a mean-field microkinetic model on RPBE//rev-vdW-DF2 (worse than guessing on published processes) gives thermal CoSi ALD (substrate: Co/Si-terminated CoSi(100), pulse order: Co(TMEDA)Cl$_2$, SiHCl$_3$, H$_2$) (doses: 10 Pa for 2 s then 100 Pa for 10 s then 100 Pa for 10 s, with 5 s purges, tmeda: tetramethylethylenediamine) (remark: this model missed its lab check; growth from the precursor alone may be false; the precursor already loosens a ligand as it lands; the model has no sink for the precursor's carbon, so any that stays limits growth; no sign that the precursor is stable; some by-products' volatility is assumed) a highest temperature of the ALD window (scanned from 50 to 400 °C) of 100 °C. a mean-field microkinetic model on r2SCAN+rVV10//rev-vdW-DF2 (worse than guessing on published processes) gives thermal rhodium ALD on Rh(211) with CpRh(η4-butadiene) pulsed first and HCOOH second (doses: 10 Pa for 2 s then 100 Pa for 10 s, with 5 s purges) (remark: this model missed its lab check; every site acts as a step edge in the model; the precursor already loosens a ligand as it lands; the model has no sink for the precursor's carbon, so any that stays limits growth; no sign that the precursor is stable; the slab's lower magnetic state isn't used) a highest temperature of the ALD window (scanned from 50 to 400 °C) of 400 °C. a mean-field microkinetic model on rev-vdW-DF2 (worse than guessing on published processes) gives thermal ALD of NiSi2 on Si-terminated NiSi2(111) from NiCl2, then Si3H8 (doses: 10 Pa for 2 s then 100 Pa for 10 s, with 5 s purges) (remark: this model missed its lab check; growth from the precursor alone may be false; some by-products' volatility is assumed; saturation is unsure, as dense layers rebuild the surface; rests on which adsorbates are assumed to crowd each other; the precursor would condense; a dose's limit may be the assumed depth at some temperatures) a highest temperature of the ALD window (scanned from 50 to 400 °C) of 300 °C. a mean-field microkinetic model on rev-vdW-DF2 (worse than guessing on published processes) gives thermal ALD Ru on Ru(0001), pulse sequence Ru(Cp)2 → O$_2$ (doses: 10 Pa for 2 s then 100 Pa for 10 s, with 5 s purges) (remark: this model missed its lab check; the model has no sink for the precursor's carbon, so any that stays limits growth; no sign that the precursor is stable; rests on which adsorbates are assumed to crowd each other; the precursor may go on decomposing, so the real window may end far lower; the film may be impure) a highest temperature of the ALD window (scanned from 50 to 400 °C) of 400 °C. a mean-field microkinetic model on r2SCAN+rVV10//rev-vdW-DF2 (worse than guessing on published processes) predicts that thermal ALD, film: CoAl, starting surface: CoAl(110), mixed Al/Co termination, pulse sequence: Co(CO)$_3$(NO), Al(CH$_3$)$_2$Cl, H$_2$ (doses: 10 Pa for 2 s then 100 Pa for 10 s then 100 Pa for 10 s, with 5 s purges) (remark: this model missed its lab check; growth from the precursor alone may be false; the model has no sink for the precursor's carbon, so any that stays limits growth; no sign that the precursor is stable; saturation is unsure, as dense layers rebuild the surface; the slab's lower magnetic state isn't used) has a highest temperature of the ALD window (scanned from 50 to 400 °C) of 400 °C. a mean-field microkinetic model on RPBE//rev-vdW-DF2 (worse than guessing on published processes) predicts that thermal ALD of RhSi on Si-terminated MnP-type RhSi(011) (axes b < a < c) from RhF6, then SiH4 (doses: 10 Pa for 2 s then 100 Pa for 10 s, with 5 s purges) (remark: this model missed its lab check; some by-products' volatility is assumed; saturation is unsure, as dense layers rebuild the surface; a dose's limit may be the assumed depth at some temperatures; near this end, etching may be this functional's error) has a highest temperature of the ALD window (scanned from 50 to 400 °C) of 325 °C. a mean-field microkinetic model on optB88-vdW//rev-vdW-DF2 (worse than guessing on published processes) predicts that thermal ALD of Ir on Ir(211) from Ir(CH2CHCH2)3, then H2O (doses: 10 Pa for 2 s then 100 Pa for 10 s, with 5 s purges) (remark: this model missed its lab check; every site acts as a step edge in the model; the precursor already loosens a ligand as it lands; the model has no sink for the precursor's carbon, so any that stays limits growth; no sign that the precursor is stable; near this end, growth that counts as self-limited may still rise with the dose) has a highest temperature of the ALD window (scanned from 50 to 400 °C) of 300 °C. a mean-field microkinetic model on r2SCAN+rVV10//rev-vdW-DF2 (worse than guessing on published processes) predicts that thermal ALD of RuSi on Ru/Si-terminated CsCl-type RuSi(110) from Ru(chd)(CO)3, then SiHCl3, then H2 (doses: 10 Pa for 2 s then 100 Pa for 10 s then 100 Pa for 10 s, with 5 s purges, chd: 1,3-cyclohexadiene) (remark: this model missed its lab check; growth from the precursor alone may be false; the model has no sink for the precursor's carbon, so any that stays limits growth; no sign that the precursor is stable; some by-products' volatility is assumed; a dose's limit may be the assumed depth at some temperatures) has a highest temperature of the ALD window (scanned from 50 to 400 °C) of 400 °C. a mean-field microkinetic model on r2SCAN+rVV10//rev-vdW-DF2 (worse than guessing on published processes) gives thermally activated (plasma-free) ALD of MoSi$_2$ on tetragonal MoSi$_2$(112) with Si termination, exposures in the order MoBr$_4$, SiH$_4$, H$_2$ (doses: 10 Pa for 2 s then 100 Pa for 10 s then 100 Pa for 10 s, with 5 s purges) (remark: this model missed its lab check; growth from the precursor alone may be false; some by-products' volatility is assumed; saturation is unsure, as dense layers rebuild the surface; a dose's limit may be the assumed depth at some temperatures; near this end, the outcome rests on a by-product's vapour pressure, which is very unsure) a highest temperature of the ALD window (scanned from 50 to 400 °C) of 400 °C.